Simulation summary

compound, space group, functional, remark, enthalpy of mixing ΔH_mix with respect to pure Cmmm tellurium and Cmmm selenium [meV/atom]
TeSe3, Cmmm, PET-OMAD-S (machine-learned potential), -, -17.11
TeSe, P4/mmm, LDA, doubtful: it includes the strain energy of another functional's geometry, 22.51